Calculated properties

We ran NEVPT2 on In2TeO6 in P321 and found that its Cr³⁺ ⁴T2 band energy is 1.88 eV and its ⁴A2→⁴T1(F) transition energy of Cr³⁺ is 2.86 eV. When Cu2BeSiSe4 in I-42m is calculated with r2SCAN, the magnetization M is 0.00 μB per atom. When Sr3La4O9 in P-3m1 is calculated with r2SCAN, the V/N is 16.9 Å^3/atom. We ran PBE on ZrMoP in P-62m and found that its formation energy is -1.01 eV per atom. We ran r2SCAN on Ba3CaNd8Pd4O20 in Aea2 (NM calculation) and found that its V/N is 14.9 Å^3/atom. When HO–Si(NH)(O)–O–Si–SH dimers at +0.5% strain is calculated with VASP (PBE, half hole), the O 1s BE shift is 0.48 eV and the 2p core-level shift (CLS) of the right-hand silicon atom is 1.58 eV. We ran VASP (PBEsol with hybrid band edges) on ZnTe grown at 720 °C (anion share 0.2) with As at a doping level of 10^17.4 cm⁻³ (remark: in holes, at the solubility limit) and found that its log10 of the doping limit in cm⁻³ is 18.94. We ran r2SCAN on the (211) facet of Os2TaAl in Fm-3m and found that its electron work function is 4.28 eV.